formula	symmetry	theory	remark	excess enthalpy over a mechanical mixture of F-43m AlN and F-43m InN [meV atom⁻¹]
tetragonal ordered Al0.5In0.5N	P-4m2, #115	revM06	doubtful: it includes the strain energy of another functional's geometry	66.11
cubic ordered Al0.75In0.25N	P-43m, #215	HSE06	doubtful: it includes the strain energy of another functional's geometry	58.73